Computed values

barium diazide (space group Fddd, #70), (110)-oriented surface | DD-RSH-CAM, as a correction to r2SCAN | E$_{vac}$ − E$_{VBM}$ (DD-RSH-CAM, lowest-energy surface) 8.07 eV | depth of the DD-RSH-CAM conduction band minimum below the vacuum level 1.19 eV
BaBON (space group P21/c), (100) surface | DD-RSH-CAM, as a correction to r2SCAN (remark: about 0.6 eV less on a face of like energy) | E$_{vac}$ − E$_{VBM}$ (DD-RSH-CAM, lowest-energy surface) 5.32 eV | depth of the DD-RSH-CAM conduction band minimum below the vacuum level 0.08 eV